Simulation summary

## Si: silicon with 2 C and 1 F added, structure 8f9d64
PBEsol results
total energy change from the initial state: -4.01 eV